First-principles data

MoPb3O6 (space group P-1, No. 2), gap: HSE06, wavelength: 200, period: 100, width: 30, height: 150; r2SCAN with the gap of HSE06, with independent particles; film's refractive index n at 200 nm: 2.37; film's extinction coefficient k at 200 nm: 1.37